First-principles data

Task: estimate the r2SCAN+rVV10 result for GaAsBr (P6$_{3}$/mmc).
Answer: density 4.57 g/cm³ and cohesive energy (E$_{coh}$) 3.08 eV per atom

Q: What does DFT-r2SCAN give for NiMnN (P4/mmm)?
A: The density is 7.01 g/cm³, the decomposition energy (negative if stable) is 21 meV per atom, the cohesive energy (E$_{coh}$) is 4.60 eV per atom and the total density of states (TDOS) at E$_{F}$ is 0.23 per eV per atom.

Task: estimate the DFT-r2SCAN result for BaPt$_{2}$Cd$_{4}$ (P4$_{2}$/mnm).
Answer: density 10.22 g/cm³, decomposition energy (negative if stable) -43 meV per atom, cohesive energy (E$_{coh}$) 3.07 eV per atom and total density of states (TDOS) at E$_{F}$ 0.33 per eV per atom

Task: estimate the r2SCAN+rVV10 result for RbHgCrO$_{4}$ (C2/m).
Answer: density 5.60 g/cm³, decomposition energy (negative if stable) 6 meV per atom and cohesive energy (E$_{coh}$) 4.10 eV per atom

Task: estimate the DFT-r2SCAN result for BaAg$_{2}$GeS$_{4}$ (I-42m).
Answer: density 4.85 g/cm³, decomposition energy (negative if stable) -33 meV per atom and cohesive energy (E$_{coh}$) 3.85 eV per atom
In the lab, BaAg2GeS4 (I-42m) shows a density of 4.898 g/cm³ (tetragonal, calculated from X-ray cell).

Task: estimate the DFT-PBEsol result for Li$_{2}$Ca$_{2}$(CO$_{3}$)$_{3}$ (R3).
Answer: density 2.54 g/cm³

Task: estimate the DFT-r2SCAN result for LiMgIrAl (R-3m).
Answer: density 7.15 g/cm³, decomposition energy (negative if stable) 6 meV per atom, cohesive energy (E$_{coh}$) 4.10 eV per atom and total density of states (TDOS) at E$_{F}$ 0.29 per eV per atom

Task: estimate the vdW-DF3-opt2 result for Mg$_{2}$PtTe$_{2}$I$_{4}$ (P-3m1).
Answer: density 5.90 g/cm³ and decomposition energy (negative if stable) 31 meV per atom

Task: estimate the r2SCAN+rVV10 result for YCuTe$_{2}$ (P2$_{1}$/m).
Answer: density 6.17 g/cm³ and cohesive energy (E$_{coh}$) 4.41 eV per atom

Q: What does r2SCAN+rVV10 give for Ba4Te3 (I-43d)?
A: The density is 5.60 g/cm³, the decomposition energy (negative if stable) is 83 meV per atom, the cohesive energy (E$_{coh}$) is 4.07 eV per atom and the total density of states (TDOS) at E$_{F}$ is 0.67 per eV per atom.

Q: What does DFT-r2SCAN give for NaSn$_{5}$ (P-42$_{1}$m)?
A: The density is 5.68 g/cm³, the decomposition energy (negative if stable) is 20 meV per atom, the cohesive energy (E$_{coh}$) is 2.97 eV per atom and the total density of states (TDOS) at E$_{F}$ is 0.16 per eV per atom.

Task: estimate the r2SCAN+rVV10 result for SrRuPF (P4/nmm).
Answer: density 5.75 g/cm³, decomposition energy (negative if stable) -21 meV per atom, cohesive energy (E$_{coh}$) 5.54 eV per atom and total density of states (TDOS) at E$_{F}$ 0.21 per eV per atom

Task: estimate the DFT-r2SCAN result for AlSnO(BO$_{3}$) (Pnma).
Answer: density 4.60 g/cm³, decomposition energy (negative if stable) -26 meV per atom and cohesive energy (E$_{coh}$) 6.03 eV per atom

Q: What does r2SCAN+rVV10 give for Cs$_{2}$ZrSnTe$_{4}$ (P2/m)?
A: The density is 5.44 g/cm³, the decomposition energy (negative if stable) is 21 meV per atom, the cohesive energy (E$_{coh}$) is 3.63 eV per atom and the total density of states (TDOS) at E$_{F}$ is 0.03 per eV per atom.

Q: What does r2SCAN+rVV10 give for SnGeCl2F2 (P21)?
A: The density is 3.86 g/cm³, the decomposition energy (negative if stable) is 20 meV per atom and the cohesive energy (E$_{coh}$) is 3.70 eV per atom.

Q: What does DFT-r2SCAN give for PtGe$_{2}$ (Pa-3)?
A: The density is 10.12 g/cm³, the cohesive energy (E$_{coh}$) is 4.71 eV per atom and the total density of states (TDOS) at E$_{F}$ is 0.498 per eV per atom.

Task: estimate the DFT-r2SCAN result for NaScTiO$_{4}$ (Pnma).
Answer: density 3.84 g/cm³, decomposition energy (negative if stable) 25 meV per atom and cohesive energy (E$_{coh}$) 6.25 eV per atom

Q: What does r2SCAN+rVV10 give for K$_{2}$Si$_{2}$O$_{5}$ (C2/c)?
A: The density is 2.49 g/cm³, the decomposition energy (negative if stable) is 18 meV per atom and the cohesive energy (E$_{coh}$) is 5.61 eV per atom.
As measured, K2Si2O5 (phase not stated) has a density of 2.456 g/cm³ (298 K).

Task: estimate the DFT-r2SCAN result for LuInF$_{6}$ (R-3).
Answer: density 4.88 g/cm³, decomposition energy (negative if stable) 39 meV per atom and cohesive energy (E$_{coh}$) 5.06 eV per atom

Q: What does r2SCAN+rVV10 give for BiAsSe$_{3}$ (R3m)?
A: The density is 6.66 g/cm³, the decomposition energy (negative if stable) is 53 meV per atom and the cohesive energy (E$_{coh}$) is 2.98 eV per atom.

Task: estimate the r2SCAN+rVV10 result for K2CdSiTe4 (C2).
Answer: density 4.22 g/cm³, decomposition energy (negative if stable) 47 meV per atom and cohesive energy (E$_{coh}$) 2.95 eV per atom

Q: What does r2SCAN+rVV10 give for CsSnSb (Pnma)?
A: The density is 4.66 g/cm³, the decomposition energy (negative if stable) is 44 meV per atom and the cohesive energy (E$_{coh}$) is 2.75 eV per atom.

Q: What does r2SCAN+rVV10 give for Sc$_{2}$B$_{2}$Cl (P6$_{3}$/mmc)?
A: The density is 3.76 g/cm³, the decomposition energy (negative if stable) is 39 meV per atom, the cohesive energy (E$_{coh}$) is 5.72 eV per atom and the total density of states (TDOS) at E$_{F}$ is 0.32 per eV per atom.

Task: estimate the DFT-r2SCAN result for NaBaBr$_{3}$ (Cmcm).
Answer: density 4.13 g/cm³, decomposition energy (negative if stable) 17 meV per atom and cohesive energy (E$_{coh}$) 3.66 eV per atom

Q: What does r2SCAN+rVV10 give for K2BrCl5 (R-3m)?
A: The density is 2.60 g/cm³, the decomposition energy (negative if stable) is 38 meV per atom and the cohesive energy (E$_{coh}$) is 2.47 eV per atom.

Task: estimate the optB86b-vdW result for NbSe$_{2}$Br$_{2}$ (C2/m).
Answer: density 5.32 g/cm³ and decomposition energy (negative if stable) -16 meV per atom

Q: What does DFT-PBEsol give for ReZn (P-6m2)?
A: The density is 14.67 g/cm³ and the total density of states (TDOS) at E$_{F}$ is 0.62 per eV per atom.

Q: What does r2SCAN+rVV10 give for monoclinic WOTeCl₆ (C2, monoclinic)?
A: The density is 3.85 g/cm³, the decomposition energy (negative if stable) is 67 meV per atom and the cohesive energy (E$_{coh}$) is 3.52 eV per atom.

Q: What does r2SCAN+rVV10 give for ScCl$_{2}$ (P-3m1)?
A: The density is 2.91 g/cm³, the decomposition energy (negative if stable) is 47 meV per atom, the cohesive energy (E$_{coh}$) is 4.52 eV per atom and the total density of states (TDOS) at E$_{F}$ is 0.58 per eV per atom.

Q: What does DFT-r2SCAN give for Rb$_{2}$BeSiO$_{4}$ (C2)?
A: The density is 3.49 g/cm³, the decomposition energy (negative if stable) is 57 meV per atom and the cohesive energy (E$_{coh}$) is 5.24 eV per atom.

Q: What does DFT-r2SCAN give for η-carbide W$_{3}$Mn$_{3}$C?
A: The density is 13.54 g/cm³, the decomposition energy (negative if stable) is 68 meV per atom, the cohesive energy (E$_{coh}$) is 5.87 eV per atom and the total density of states (TDOS) at E$_{F}$ is 0.41 per eV per atom.

Task: estimate the r2SCAN+rVV10 result for CsLaGeTe$_{4}$ (P2$_{1}$).
Answer: density 5.22 g/cm³, decomposition energy (negative if stable) 2 meV per atom and cohesive energy (E$_{coh}$) 3.79 eV per atom